Simulation summary

* ZrSnS3Se in #44: r2SCAN a-axis length 7.413 Å, lattice constant b 7.527 Å, unit-cell edge length c 10.64 Å
* Zr3In in #139, neutral Zr-site vacancy (site 2 of 2), supercell of 36 atoms, under zirconium-rich conditions: r2SCAN+D3(BJ)-ATM (remark: doubtful: it includes the strain energy of another functional's geometry) ΔEf 2.30 eV
* Fe2PdNi6 in C2/m, (001) surface, 7.1 Å film: PBEsol E_surf 2.93 J/m2
* α-diplatinum silicide, Mg on the Si site, sublattice concentration 1/8: r2SCAN+SOC substitution energy 0.46 eV
* Y2GaSn2 in C2/m: optPBE-vdW DOS within ~0.4 eV of EF 0.544 states/eV per atom
* Hf3Zr2C2N3(110) surface in #107, d_slab = 4.6 Å: HSE06 (remark: doubtful: the k-mesh, or the interpolation on it, may be too coarse) E_vac − EF 2.53 eV
* Ni8ZnSi2(001) surface in #71, d_slab = 15.8 Å: PBEsol E_surf 2.57 J/m2
* Ca2MgCu3Sn4 in #21, Ni on the Cu site (8-fold site), sublattice concentration 1/9: HSE06 DOS within ~0.4 eV of EF 0.319 states/eV per atom